Formula, Space group, Case, Method, Remark, Isotropic hyperfine parameter a for zirconium-91 [MHz]
monoclinic ZrO2, P21/c, "Nb-vacancy pair (Nb_Zr–V_O), charge -2, spin 1/2, on the O site with 4 Zr at a mean 2.21 Å, about C1 symmetry, nucleus: Zr with 7 O at 2.05 to 2.28 Å, 3.47 Å from the atom with the most spin", DD-PBE0 on HSE06 geometries, hardly checked against measurements for such a metal; the isotropic part is numerically unsure by about 3 MHz; the isotropic part lacks core polarization, -8.79